Calculated properties

r²SCAN predicts that BaSn2AsN [C2/m] has a net spin moment of 0.0 Bohr magnetons per atom.